Simulation summary

At the r2SCAN+rVV10 level, amorphous In56Ge25W19 oxide (remark: a learned potential made the glass) shows a density of 6.269 g/cm3, a Young modulus of 85.8 GPa, an average coordination number of the cations of 5.24, an average bond length d$_{avg}$ of 2.009 Å and a formation energy per atom of -1.90 eV per atom. At the r2SCAN+rVV10 level, a-Te-Sb-Ge-Sn (31 at.% Sb, 20 at.% Ge and 6 at.% Sn, balance Te) (remark: a learned potential made the glass) shows a density of 5.817 g/cm3, a Young modulus of 26.7 GPa, a ⟨CN⟩ of 2.91, an average bond length d$_{avg}$ of 2.821 Å and a formation energy per atom of 0.0350 eV per atom. According to r2SCAN+rVV10, amorphous Ge30Ga16In15Se39 (remark: a learned potential made the glass) has a density of 5.264 g/cm3, a Young modulus of 46.4 GPa, a ⟨CN⟩ of 3.43, an average bond length d$_{avg}$ of 2.566 Å and a formation energy per atom of -0.290 eV per atom. At the r2SCAN+rVV10 level, a-Hf-Nb-Si-Sr-O (cation ratio Hf:Nb:Si:Sr = 54:17:17:12) (remark: a learned potential made the glass) shows a density of 6.757 g/cm3, a Young modulus of 104 GPa, an average coordination number of the cations of 6.00, an average bond length d$_{avg}$ of 2.108 Å and a formation energy per atom of -3.41 eV per atom.